With HSE06 ΔSCF on r2SCAN geometries, we obtain for a vanadium substitutional on Si paired with a Mg substitutional on Si in 4H-SiC (4H polytype, charge -1, on the Si site with 4 C at 1.88 to 1.89 Å and the Si site with 4 C at 1.89 to 1.90 Å, atom: V with 4 C at 1.82 to 1.96 Å, part of the defect) (remark: such values missed their lab check, which had only other elements) a core-level V 2p binding-energy shift (relative to vanadium (V, which isn't a vacancy) on Si's site at charge +1) of -1.15 eV.